{"compound": "GdB12", "space_group": "Fm-3m, cubic", "system": "uniaxial strain ε = +2% along [110]", "method": "MACE-MPA-0 (machine-learned potential)", "energy relative to the unstrained cell [meV/atom]": 3.581, "uniaxial stress, positive in tension [GPa]": 6.971}
{"compound": "BaCaTi2O6", "space_group": "Amm2", "system": "-1.5% biaxial strain in the (001) plane", "method": "PET-MAD-S 1.6 (machine-learned potential)", "energy relative to the unstrained cell [meV/atom]": 6.217, "mean in-plane stress, positive in tension [GPa]": -5.573}
{"compound": "CaPt5", "space_group": "P6/mmm", "system": "+1% biaxial strain in the (11-20) plane", "method": "PET-OMat-S (machine-learned potential)", "energy relative to the unstrained cell [meV/atom]": 3.080, "mean in-plane stress, positive in tension [GPa]": 2.671}
{"compound": "wurtzite GaN", "system": "+2% (0001) biaxial strain, out-of-plane dimension fixed", "method": "GFN1-xTB (tight binding)", "energy relative to the unstrained cell [meV/atom]": 7.361, "mean in-plane stress, positive in tension [GPa]": 4.315}
{"compound": "MoSSe", "space_group": "P-6m2, hexagonal", "system": "+3% isotropic strain within the (0001) plane", "method": "GFN1-xTB (tight binding)", "remark": "doubtful: it relaxed to a cell whose proportions differ from the given one's by over 8%", "energy relative to the unstrained cell [meV/atom]": 17.28, "mean in-plane stress, positive in tension [GPa]": 4.635}
{"compound": "Zr3N2O3", "space_group": "Cmcm, orthorhombic", "system": "+1% [001] uniaxial strain, lateral dimensions fixed", "method": "GGA-PBEsol", "energy relative to the unstrained cell [meV/atom]": 1.260, "uniaxial stress, positive in tension [GPa]": 3.007}
{"compound": "Ir7Pt", "space_group": "Cmmm, orthorhombic", "system": "+1.2% isotropic strain within the (010) plane", "method": "PET-OMAD-S (machine-learned potential)", "energy relative to the unstrained cell [meV/atom]": 8.192, "mean in-plane stress, positive in tension [GPa]": 7.348}
{"compound": "Ge9Si", "space_group": "R3m", "system": "+2% uniaxial strain along [11-20]", "method": "MACE-MPA-0 (machine-learned potential)", "energy relative to the unstrained cell [meV/atom]": 3.123, "uniaxial stress, positive in tension [GPa]": 2.139}
{"compound": "In2O3", "space_group": "Pbca, orthorhombic", "system": "under +2.25% shear between [100] and [001]", "method": "GGA-PBEsol", "energy relative to the unstrained cell [meV/atom]": 1.441, "shear stress [GPa]": 1.657}
{"compound": "Li2Ag3In3", "space_group": "Cm, monoclinic", "system": "+3% isotropic strain within the (001) plane", "method": "GGA-PBE", "energy relative to the unstrained cell [meV/atom]": 8.219, "mean in-plane stress, positive in tension [GPa]": 2.355}
{"compound": "hcp Ni", "space_group": "P6_3/mmc, hexagonal", "system": "uniaxial strain ε = +0.8% along [1-100]", "method": "MACE-MPA-0 (machine-learned potential)", "energy relative to the unstrained cell [meV/atom]": 0.506, "uniaxial stress, positive in tension [GPa]": 1.859}
{"compound": "ordered Sc0.8Ga0.2N", "space_group": "C2/m, monoclinic", "system": "-1% isotropic strain within the (100) plane", "method": "PET-OMat-S (machine-learned potential)", "energy relative to the unstrained cell [meV/atom]": 2.843, "mean in-plane stress, positive in tension [GPa]": -4.166}
{"compound": "PdAg2ZnAl4", "space_group": "Amm2, orthorhombic", "system": "+1.6% isotropic strain within the (010) plane", "method": "GGA-PBEsol", "remark": "doubtful", "energy relative to the unstrained cell [meV/atom]": 4.026}
{"compound": "ScInO3", "space_group": "R32", "system": "+1% uniaxial strain along [1-100], other dimensions held", "method": "GGA-PBEsol", "energy relative to the unstrained cell [meV/atom]": 1.092, "uniaxial stress, positive in tension [GPa]": 2.879}
{"compound": "wurtzite AlN", "space_group": "P6_3mc, hexagonal", "system": "+2.4% [11-20] uniaxial strain, lateral dimensions fixed", "method": "MEAM (force field)", "energy relative to the unstrained cell [meV/atom]": 5.560, "uniaxial stress, positive in tension [GPa]": 6.662}
{"compound": "ordered Sn0.125Si0.375Ge0.5", "space_group": "P-43m, cubic", "system": "+2% isotropic strain within the (001) plane", "method": "GGA-PBEsol", "energy relative to the unstrained cell [meV/atom]": 6.814, "mean in-plane stress, positive in tension [GPa]": 2.392}
{"compound": "SnSiGeO6", "space_group": "P1, triclinic", "system": "-4.5% (001) biaxial strain, out-of-plane dimension fixed", "method": "PET-OMat-S (machine-learned potential)", "energy relative to the unstrained cell [meV/atom]": 13.49, "mean in-plane stress, positive in tension [GPa]": -3.452}
{"compound": "ZnTe", "space_group": "F-43m, cubic", "system": "-1% isotropic strain within the (001) plane", "method": "bond-order (force field)", "energy relative to the unstrained cell [meV/atom]": 1.207, "mean in-plane stress, positive in tension [GPa]": -0.710}
{"compound": "K2TaNbO6", "space_group": "P4/mmm, tetragonal", "system": "uniaxial strain ε = +1.2% along [001]", "method": "PET-OMat-S (machine-learned potential)", "energy relative to the unstrained cell [meV/atom]": 2.036, "uniaxial stress, positive in tension [GPa]": 4.076}
{"compound": "Al4TiC4", "space_group": "P-3m1, trigonal", "system": "uniaxial strain ε = +3% along [1-100]", "method": "PET-OMat-S (machine-learned potential)", "energy relative to the unstrained cell [meV/atom]": 8.610, "uniaxial stress, positive in tension [GPa]": 8.002}
{"compound": "SnGe4S2Se3", "space_group": "R3m, rhombohedral", "system": "+1% isotropic strain within the (10-10) plane", "method": "GGA-PBE", "energy relative to the unstrained cell [meV/atom]": 0.904, "mean in-plane stress, positive in tension [GPa]": 0.510}
{"compound": "VNbCP", "space_group": "P-6m2, hexagonal", "system": "-0.8% isotropic strain within the (10-10) plane", "method": "PET-MAD-S 1.6 (machine-learned potential)", "energy relative to the unstrained cell [meV/atom]": 2.337, "mean in-plane stress, positive in tension [GPa]": -3.671}
{"compound": "TaNb2VO10", "space_group": "Pm, monoclinic", "system": "+2% [010] uniaxial strain, lateral dimensions fixed", "method": "PET-MAD-S 1.6 (machine-learned potential)", "energy relative to the unstrained cell [meV/atom]": 4.518, "uniaxial stress, positive in tension [GPa]": 5.307}
{"compound": "AlB2-type TiB2", "space_group": "P6/mmm, hexagonal", "system": "under +2.25% shear between [0001] and [1-100]", "method": "SevenNet-0 (machine-learned potential)", "energy relative to the unstrained cell [meV/atom]": 2.047, "shear stress [GPa]": 3.394}